Compound, Symmetry, Theory, Cell parameter a [Å], Cell parameter along the b axis [Å], c [Å]
Zn₁₀Rh₂Eu, "Cmcm, No. 63", PBE+U, 9.009, 10.59, 8.931